Calculations on ordered Zr$_{0.25}$Ti$_{0.75}$TaSi (Amm2, #38) with PET-OMAD-S (machine-learned potential) (remark: doubtful: the cell and its end members may not have kept one structure) yield a mixing energy relative to ZrTaSi and TiTaSi in the I4/mmm structure of 12.04 meV/atom.